Simulation summary

Within r2SCAN+rVV10 on rev-vdW-DF2 geometries, an ordered monolayer of the carboxylic acid C13H10O2 (R-COOH → RCOO* + ½ H2, R = biphenyl-4-yl) on bare Rh(111) (remark: this kind of calculation missed its lab check) is found to have a surface coverage that minimizes the energy per molecule (out of 3.22, 4.02 and 4.6) of 4.60 molecules/nm².
An ordered monolayer of C6H6O (R-OH → RO* + H*, R = phenyl, H* on a surface anion) on bare GaN(10-10) was studied in optB88-vdW on rev-vdW-DF2 geometries (remark: this kind of calculation missed its lab check), where its surface coverage that minimizes the energy per molecule (out of 2.43, 3.04 and 4.06) equals 3.04 molecules/nm².